Computed values

Rh2PtCuAl8 [C222], Co substitutional on Cu (CoCu), 1 in every 4 substituted
functional: r2SCAN
remark: doubtful: the cells may differ in a second way, such as a distortion that only some of them made, so their differences needn't come from the stated change
substitution energy: -0.74 eV

V5P3 [P63/mcm], Sb substitutional on P (Sb_{P}), 1 in every 12 substituted
functional: MACE-MPA-0 (machine-learned potential)
substitution energy: 2.83 eV

PdSe6Br2 [P-1], Te substitutional on Br (TeBr), 1 in every 6 substituted
functional: r2SCAN+D3(BJ)-ATM
remark: doubtful: it includes the strain energy of another functional's geometry
substitution energy: 1.17 eV

In3S4 [I41/amd], Ni substitutional on In (NiIn) (6-fold site), 1 in every 12 substituted
functional: MACE-MPA-0 (machine-learned potential)
remark: doubtful
substitution energy: -0.07 eV